Compound	Symmetry	Case	Functional	Result	experiment
Co2 Fe1 Pt1	P4mm, no. 99	neutral iron vacancy, 32-atom cell	DFT-PBEsol	average outward movement of the atoms coordinating the defect site -0.030 Å; largest displacement magnitude among host-lattice atoms 0.069 Å	-
Ge5 Si2	R3m, no. 160	-	GFN1-xTB (tight binding)	calculated E_gap (HOMO-LUMO) 0.111 eV	-
Ga2AsSb	I-42d	-	DFT-r2SCAN	calculated bandgap 0.6 eV	GaAs0.5Sb0.5 (alloy, F-43m): band gap = 0.81 eV
CrAg3S4	I-42m	neutral Cr vacancy, 32-atom cell, from the pure elements	MACE-MPA-0 (machine-learned potential)	formation enthalpy 4.5 eV	-